Computed values

We ran DFT-r2SCAN on InV<sub>4</sub>C<sub>2</sub>P [P-6m2] and found that its formation energy is -0.63 eV per atom. We ran DFT-r2SCAN on iron aluminum boride (Fe<sub>2</sub>AlB<sub>2</sub>) [P4/mbm] and found that its formation energy is -0.30 eV per atom. When intermetallic Sc<sub>8</sub>FeCo<sub>2</sub> [C2/m] is calculated with DFT-r2SCAN, the formation energy is -0.05 eV per atom. We ran DFT-r2SCAN on Au<sub>8</sub>GeSb<sub>2</sub> [C2/m] and found that its formation energy is 0.07 eV per atom. When intermetallic Ag<sub>6</sub>Zn<sub>2</sub>Al [C2/c] is calculated with DFT-r2SCAN, the formation energy is 0.00 eV per atom. When intermetallic Ni<sub>4</sub>PdPt<sub>3</sub> [P4mm] is calculated with DFT-r2SCAN, the formation energy is -0.08 eV per atom. When Ti4GaSiN2 [P-6m2] is calculated with DFT-r2SCAN, the formation energy is -1.31 eV per atom. We ran DFT-r2SCAN on intermetallic MnPd<sub>4</sub>CuGa<sub>2</sub> [P4/mmm] and found that its formation energy is -0.53 eV per atom. When lithium cerium uranium sulfide (Li<sub>3</sub>CeU<sub>2</sub>S<sub>6</sub>) [C2/m] is calculated with DFT-r2SCAN, the formation energy is -1.83 eV per atom. We ran DFT-r2SCAN on intermetallic Mo<sub>2</sub>Ga<sub>5</sub> [P4/mbm] and found that its formation energy is -0.12 eV per atom. When WCs<sub>2</sub>Cl<sub>2</sub>F<sub>4</sub> [C2/m] is calculated with r2SCAN+U+rVV10, the formation energy is -2.58 eV per atom. We ran DFT-r2SCAN on SrLaPdAg [Amm2] and found that its formation energy is -0.49 eV per atom.